First-principles data

Within r2SCAN meta-GGA, a (100)-oriented surface of YPt2GaSi in P4/nmm, #129 (8.3 Å film) is found to have a mean distance to the nearest neighbour of 2.527 Å, a distance between the film's outermost nuclei of 6.580 Å and a shortest distance between two atoms of 2.335 Å.
Within r2SCAN meta-GGA, TaNbPt14 in P4/mmm, #123 is found to have a density of states within about 0.4 eV of the Fermi level of 0.823 states/eV per atom.
Within r2SCAN meta-GGA, a (010)-oriented surface of NbPd2 in Immm, #71 (9.8 Å film) is found to have a density of states within about 0.2 eV of the Fermi level of 0.840 states/eV per atom.
Within HISS, a (110)-oriented surface of SnGe5 in Cmc21, #36 (12.3 Å film, hydrogen-capped) is found to have an electron affinity of 3.28 eV.
A (110)-oriented surface of Mg4ScRh5 in P4/mmm, #123 (8.8 Å film) was studied in SevenNet-0 (machine-learned potential), where its surface energy equals 1.61 J/m2.
A Ni_Al^× center in NiAl6 in R-3, #148 (63-atom cell, Ni-rich) was studied in r2SCAN meta-GGA, where its defect formation energy equals -1.11 eV.
Within DFT (PBEsol), a B_S center in niobium monosulfide in P-3m1, #164 (1 in 18) is found to have a density of states within about 0.4 eV of the Fermi level of 0.581 states/eV per atom.
SiGeBi6O14 in C2, #5 was studied in DFT (PBEsol), where its density of states within about 0.4 eV of the Fermi level equals 0.281 states/eV per atom.